We ran PBEsol on r²SCAN geometries on interstitial copper diffusion in titanium monosilicide (space group Pnma, No. 62) (axes b < c < a) (remark: not checked against measurements) and found that its energy barrier for migration parallel to [010] is 2.17 eV, its migration barrier in all three dimensions is 2.53 eV and its dissolution energy of Cu at the rate-limiting saddle point (reference: bulk copper) is 4.70 eV.
When the reactant complex of the gas-phase protolysis Nb((CH3)3CN)(N(CH3)2)3 + N2H4 → Nb((CH3)3CN)(N(CH3)2)2(NH2NH) + HN(CH3)2 (singlet) is calculated with PBE0-D3(BJ)//ωB97X-D3(BJ) (remark: not checked against measurements), the enthalpy minus the summed enthalpies of the isolated reactants, all at 298 K is -38.2 kJ/mol.
We ran LDA on a bilayer of ZrSSe (S-Zr-Se from the bottom) on ZrS2 midway between AbC AbC and AbC BcA stacking (sites lettered from the bottom, anions in capitals, strained to a common lattice) (remark: not checked against measurements) and found that its E − E(AbC AbC) is 31.98 meV per unit cell, its perpendicular distance between facing atomic planes of neighbouring layers is 2.937 angstrom and its potential step (top vacuum minus bottom vacuum) is -41.8 mV.
When a metal with a share of the trapped electrons at interstitial H (charge -1; with two electrons trapped on metals) in a-InGaZnO (In:Ga:Zn = 4:1:1) is calculated with HSE06 ΔSCF on r²SCAN geometries (remark: not checked against measurements; a learned potential made the glass; some sites may ionize in a larger cell; some sites aren't minima in HSE06; most sites include a lasting rearrangement of the glass; most sites are probably less stable than at charge +1), the dispersion (1 s.d.) of indium 3d core-level shifts among the 46 such sites occupied by indium is 0.37 eV.
When the dissociation step *RhCl(PF₃)₂ → *RhCl(PF₃) + *PF₃ on Si/Rh(211) with 4.5 Si atoms per nm² already on the surface (1.78 nm² cell) is calculated with harmonic transition-state theory on RPBE//rev-vdW-DF2 (remark: no saddle, as the path falls straight to the products; may be too fast, as any rise to the separated fragments isn't counted; further bonds break past the saddle), the log10 of the reactive sticking probability at 300 °C is 0.0.
We ran rev-vdW-DF2 on the band of the Hf-O stretch of OH bonded to Hf (mixed with the bend of OH bonded to Hf; the 2nd highest in wavenumber of 3 such; one mode per cell) at the reacting site before the step Hf-O-H* + SiH(NMe2)3 → Hf-O-SiH(NMe2)2* + HNMe2 (earlier: HfCl4 binds at O-H and loses Cl as HCl, then H2O replaces the grafted group's Cl with OH, releasing HCl (three times)) on α-cristobalite SiO₂(101) surface with 4.9 single silanol groups per nm² (1.6 nm² cell) and found that its average length of the stretching bonds is 1.998 angstrom.
When interstitially incorporated Ge in amorphous Zr₂Al₂O₇ (charge +2, mean over cells' lowest sites) is calculated with r2SCAN (remark: a learned potential made the glass), the Bader effective charge of Ge, positive for electron loss is 1.33 e and the net magnetic moment (spin) is 0.0 Bohr magnetons.
When Hf at the Σ17 (530)[001] STGB in bcc Mo (most stable site, one solute atom per 0.87 nm²) is calculated with r2SCAN, the distance between the hafnium solute and its closest molybdenum neighbor is 2.75 angstrom, the atoms-in-molecules (AIM) charge of the Hf solute atom is 1.27 e and the Voronoi volume of the Hf solute is 18.7 Å³.
When Zr on La's site next to interstitial O in hexagonal La2O3 (space group P-3m1) (charge 0, spin 1/2, about Cs symmetry, nucleus: O with 1 Zr at 2.02 Å, 1 O at 2.12 Å and 2 La at 2.47 Å, part of the defect, 2.12 Å from the atom with the most spin) is calculated with DD-PBE0 on HSE06 geometries (remark: this charge is never the stable one), the Fermi contact hyperfine coupling a_iso of ¹⁷O is -77.0 MHz, the anisotropic ¹⁷O hyperfine coupling constant b (A∥ = a + 2b) is -72.1 MHz, the e²qQ/h for ¹⁷O is -7.77 MHz and the Voronoi atomic spin population ρ is 0.457 electrons.
We ran HSE06 on an O vacancy near the interface of Al2O3 on In0.5Ga0.5As(110) (4.2 Å into the amorphous Al2O3 from interface 2, the lower (110) face of In0.5Ga0.5As against Al2O3, at a site bonded to 3 Al) (remark: one site in one model; this method missed its lab check) and found that its 27Al isotropic hyperfine interaction at the main spin-bearing atom, charge state +1 is 453.0 MHz.
We ran HSE06 ΔSCF on an N atom (bonded to 3 Si at 1.70 to 1.78 Å; 1.8 Å from the defect's centre; 3.7 Å into the amorphous Si3N4 from the interface at the N face (000-1) of Al0.25Ga0.75N) at a Si dangling bond (backed by three N) (charge 0; spin moment 1 μB; 5.1 Å into the amorphous Si3N4 from the interface at the N face (000-1) of Al0.25Ga0.75N) in a stack of Si₃N₄ on polar-face Al₀.₂₅Ga₀.₇₅N (remark: atoms' shifts narrowly missed their lab check; one small model of the interface; the mean of any spin-split line; includes this model's interface dipole) and found that its shift in the nitrogen 1s core-electron binding energy from its mean inside the pristine Al₀.₂₅Ga₀.₇₅N is 0.00 eV.
When cleavage of TiBr₄* into TiBr₃* + Br* on an Al₃Ti(110) slab terminated by Al and pre-covered by 7.1 CH₃ per nm² (1.4 nm² cell) is calculated with RPBE//rev-vdW-DF2 (remark: the layer has a lower arrangement that the search missed; the search may have missed a lower arrangement of the layer; the layer is metastable; getting through the layer probably has a higher barrier), the saddle-point energy with respect to the gaseous reactant is 3.69 eV.
We ran PBE0-D3(BJ)//ωB97X-D3(BJ) on the gas-phase dissociation WCl4(OiPr)2 → WCl4(OiPr) + OiPr (remark: not checked against measurements) and found that its D_0 is 2.92 eV.
When gaseous SnCl2(NMe3) (name: dichloro(trimethylamine)tin) is calculated with binary-encounter-Bethe (BEB) theory on G0W0 levels//ωB97X-D3(BJ) (remark: this method missed its lab check), the maximum total ionisation cross section by electron impact is 22.8 Å².
We ran HISS + one-dimensional multiphonon theory with HSE06 coupling on N on O's site next to a vacancy of O in beta-Ga2O3 (space group C2/m) (on the O site with 4 Ga neighbours at a mean 2.01 Å and the O site with 4 Ga neighbours at a mean 2.01 Å, net spin 1 μB at charge +2 and 0 μB at charge +1, in a metastable form at charge +2) (remark: the host also self-traps holes; from an extrapolated curve; the repulsion is overstated; such values missed their lab check badly, and real capture can be far faster) and found that its direct MPE hole capture cross section at 300 K (initial charge +1) is 1.2e-19 cm².
We ran r2SCAN on a substitutional sulfur impurity complexed with a substitutional boron impurity in cubic diamond (carbon) (charge +1) (remark: such values missed their lab check; one k-point can split like atoms by about 0.3 eV) and found that its initial-state C 1s core-level shift (CLS) in binding energy vs. pristine bulk, mean over 3 atoms 1.9 Å from the defect centre is -0.18 eV, its initial-state C 1s core-level shift (CLS) in binding energy vs. pristine bulk, mean over 3 atoms 2.2 Å from the defect centre is 1.95 eV, its initial-state C 1s core-level shift (CLS) in binding energy vs. pristine bulk, mean over 5 atoms 2.6 Å from the defect centre is 0.68 eV, its initial-state C 1s core-level shift (CLS) in binding energy vs. pristine bulk, mean over 2 atoms 2.7 Å from the defect centre is 1.19 eV, its initial-state C 1s core-level shift (CLS) in binding energy vs. pristine bulk, mean over 3 atoms 3.1 Å from the defect centre is 0.45 eV and its initial-state C 1s core-level shift (CLS) in binding energy vs. pristine bulk, mean over 3 atoms 3.3 Å from the defect centre is 1.23 eV.